Calculated properties

| compound | symmetry | system | method | D(E) averaged from about 0.2 eV below to about 0.2 eV above E_F [states/eV per atom] | highest spin magnetic moment among all atomic sites [μB] |
|---|---|---|---|---|---|
| WReTe4 | P-6m2 | at 0.5 GPa | LDA | 0.588 | 0.000 |